First-principles data

Crystal  System  Theory  Remark  Result
the gas-phase dissociation SiHFClI⁻ → SiHClI + F⁻  -  ωB97M-V//ωB97X-D3(BJ)  not checked against measurements  dissociation energy at 0 K 3.93 eV
a-InGaZnO₄  O atom (bonded to 2 In and 1 Ga; 2.98 Å from the defect) at an O vacancy holding one H (charge -1; as H on metal; the missing O was bonded to 1 In, 1 Ga and 1 Zn; nearest metals In at 1.5 Å, Ga at 1.6 Å, Ga at 2.6 Å, Ga at 3.5 Å and Ga at 3.6 Å)  HSE06 on r2SCAN geometries  such values missed their lab check; a learned potential made the glass; the structure isn't a minimum in HSE06; metals trap two of the electrons, and in HSE06 such forms are almost never as stable as charge +1  quadrupole coupling C_Q of ¹⁷O 5.93 MHz